Calculated properties

- Ca₁₁Mg₉Zn₄ [Cmmm, #65]: r2SCAN mean Bader basin volume (Ca) 17.5 Å³, mean Bader basin volume (Mg) 36.7 Å³, mean Bader basin volume (Zn) 41.8 Å³